TiTa2W3 [P2/m] was studied in DFT-r2SCAN, where its enthalpy of formation equals -0.03 eV/atom.
Within DFT-PBEsol, WAg5 [R32] is found to have an enthalpy of formation of 0.56 eV/atom.
Within DFT-r2SCAN, AlIn2As3 [P6322] is found to have an enthalpy of formation of -0.11 eV/atom.
BaSnF6 [Fm-3m] was studied in DFT-r2SCAN, where its enthalpy of formation equals -3.31 eV/atom.
Al2ZrTi [P4mm] was studied in r²SCAN+rVV10, where its enthalpy of formation equals -0.21 eV/atom.
SrCu [R-3m] was studied in rSCAN, where its enthalpy of formation equals -0.07 eV/atom.
Pt2CuAl [Pmmm] was studied in MS-B86bl, where its enthalpy of formation equals -0.74 eV/atom.
Zn2GaBiO6 [R3] was studied in DFT-PBEsol, where its enthalpy of formation equals -1.34 eV/atom.
ReAlGe [P4/nmm] was studied in WC (remark: doubtful: it includes the strain energy of another functional's geometry), where its enthalpy of formation equals -0.24 eV/atom.
Within DFT (LDA), Ba6S5 [C2/m] (remark: doubtful: it includes the strain energy of another functional's geometry) is found to have an enthalpy of formation of -1.99 eV/atom.
Within TPSS, BaMnZnF6 [P312] (remark: doubtful: it includes the strain energy of another functional's geometry) is found to have an enthalpy of formation of -2.87 eV/atom.
BiIn3Te6 [R3m] was studied in DFT (LDA) (remark: doubtful: it includes the strain energy of another functional's geometry), where its enthalpy of formation equals -0.24 eV/atom.
β-Ti3Au was studied in vdW-DF-C09, where its enthalpy of formation equals -0.39 eV/atom.
Within DFT-r2SCAN, Zr2TiMnAl3 [P6mm] (remark: doubtful) is found to have an enthalpy of formation of -0.39 eV/atom.
CsLiZrF6 [P312] was studied in SevenNet-0 (machine-learned potential), where its enthalpy of formation equals -3.36 eV/atom.
Ba2ScTaO6 [P4/mmm] was studied in WC, where its enthalpy of formation equals -3.26 eV/atom.